Task: estimate the v2-sregTM result for CaIr$_2$SiGe(100) (I4mm, #107) (8.2 Å film).
Answer: WF 4.27 eV

Task: estimate the r²SCAN+SOC result for Fr$_3$Bi(110) (Fm-3m, #225) (9.9 Å film).
Answer: WF 2.16 eV

Task: estimate the r²SCAN result for the (100) surface of HfTi2O (Cmmm) (11.4 Å film).
Answer: WF 4.00 eV

Q: What does r²SCAN+SOC give for BaPd$_2$Au(11-20) (R-3m, #166) (6.9 Å film)?
A: The WF is 3.48 eV.

Q: What does r²SCAN+rVV10 give for the (10-10) surface of Ni5Si (P-62m) (3.7 Å film)?
A: The WF is 4.26 eV.

Q: What does HSEsol give for Ag$_5$Al(10-10) (P-62m, #189) (4.3 Å film) (remark: doubtful)?
A: The WF is 4.25 eV.

Task: estimate the r²SCAN+SOC result for the (110) surface of Sc5Sb4S (I4/mmm) (5.7 Å film).
Answer: WF 3.95 eV

Q: What does GGA-PBEsol give for a slab cut parallel to the (001) plane of CaPd$_2$Sn (about 11 Å thick (on the ordered crystal's own axes))?
A: The WF is 2.97 eV.

Q: What does GGA-PBEsol give for a slab cut parallel to the (11-20) plane of Ir$_2$CoAl (about 8 Å thick, with Zn for the outermost Al)?
A: The WF is 4.75 eV.

Task: estimate the r²SCAN+D3(BJ)-ATM+SOC result for the (101) surface of Y8Ti (I4/mmm) (8.8 Å film).
Answer: WF 2.82 eV

Q: What does GGA-PBEsol give for In$_2$AlSb$_3$(010) (Cmc2$_1$, #36) (9.1 Å film)?
A: The WF is 4.35 eV.

Q: What does HSE give for AuInSb(110) (F-43m, #216) (9.4 Å film)?
A: The WF is 4.30 eV.